First-principles data

When a free-standing (010) film of 6 cation layers cut from polar orthorhombic (Pca21) ZrO2 (polar axis c, with 1 HF taken up on each face per 27 Å² cell) is calculated with r2SCAN on r2SCAN+rVV10 geometries (remark: not checked against measurements), the γ_surf (mean of both faces, relative to the crystal and free HF at 0 K) is 0.48 J/m2, the excess energy over the bulk monoclinic (P21/c) polymorph and free HF molecules at 0 K is 183.4 meV per cation, the relative energy of the parent bulk polymorph, referenced to bulk monoclinic P21/c is 50.0 meV per cation and the total-energy change on adsorption per HF added to the pristine slab (negative if stabilizing) is -2.316 eV.
When a free-standing (001) slab of monoclinic (P21/c) HfO2 with 12 cation layers (zero adsorbate coverage) is calculated with one-shot HSE06 on r2SCAN+rVV10 orbitals and geometries (remark: not checked against measurements), the γ_surf (mean of both faces) is 1.62 J/m2 and the excess energy over the monoclinic bulk crystal (space group P21/c) is 222.4 meV per cation.
We ran one-shot HSE06 on r2SCAN+rVV10 orbitals and geometries on a freestanding (001) film of orthorhombic TiO2 (brookite, space group Pbca) with a thickness of 6 cation layers (Miller indices referred to a 9.2 × 5.4 × 5.1 Å cell, NH substituted for O, 2 per 50 Å² surface cell on each side) (remark: not checked against measurements) and found that its γ_surf (mean of both faces, relative to the crystal and free NH3 and H2O at 0 K) is 1.60 J/m2 and its surface functionalization energy per O replaced by NH (from the bare film, reactant NH3, byproduct H2O, negative if downhill) is 1.026 eV.
When a free-standing (111) slab of monoclinic (P21/c) Hf0.5Zr0.5O2 with 5 cation layers (alternating Hf and Zr planes, 1 HCl adsorbed per 49 Å² cell on each surface) is calculated with LDA on r2SCAN+rVV10 geometries (remark: not checked against measurements), the γ_surf (mean of both faces, relative to the crystal and free HCl at 0 K) is 0.87 J/m2, the excess energy over the bulk monoclinic (P21/c) polymorph and free HCl molecules at 0 K is 266.0 meV per cation and the total-energy change on adsorption per HCl added to the pristine slab (negative if stabilizing) is -2.166 eV.
When a free-standing (010) film of 5 cation layers cut from β (C2/m) Ga2O3 (indexed on a 12.2 × 3.0 × 5.8 Å cell, bare) is calculated with PBEsol in Quantum ESPRESSO on r2SCAN+rVV10 geometries (remark: not checked against measurements; it may have no barrier to the lower form; only metastable), the γ_surf (mean of both faces) is 1.58 J/m2.
When an isolated slab of 8 cation layers cleaved from bulk α-Al2O3 (corundum, R-3c) along the (01-12) plane (indexed with a = 4.8 Å, b = 4.8 Å, c = 13.0 Å, slab cell relaxed in plane, per-area values normalized to the as-cut area, no adsorbates) is calculated with LDA on r2SCAN+rVV10 geometries (remark: not checked against measurements), the γ_surf (mean of both faces) is 2.02 J/m2, the energy relative to the bulk α (corundum, R-3c) phase is 383.9 meV per cation and the magnitude of the vacuum-level offset between the two faces is 0.00 eV.
When a free-standing (01-11) film of 6 cation layers cut from hexagonal (P-3m1) La2O3 (indexing cell 3.9 × 3.9 × 6.1 Å, surface cell 2×1, HF coverage per face: 5 per 55 Å²) is calculated with r2SCAN on r2SCAN+rVV10 geometries (remark: not checked against measurements), the γ_surf (mean of both faces, relative to the crystal and free HF at 0 K) is -2.10 J/m2, the energy relative to the bulk hexagonal (P-3m1) phase and free HF at 0 K is -596.6 meV per cation and the total-energy change on adsorption per HF added to the pristine slab (negative if stabilizing) is -1.945 eV.